{"compound": "glassy InGaZnO4", "system": "Zn atom (bonded to 5 O; 3.93 Å from the defect) at interstitial H (charge +1; as a hydroxyl; nearest metals Zn at 2.2 Å, In at 2.6 Å, Ga at 2.7 Å, In at 2.8 Å and Ga at 2.9 Å)", "method": "r²SCAN", "remark": "such values missed their lab check; a learned potential made the glass", "electric quadrupole interaction constant C_Q(⁶⁷Zn) [MHz]": 18.6, "quadrupole asymmetry parameter η": 0.44}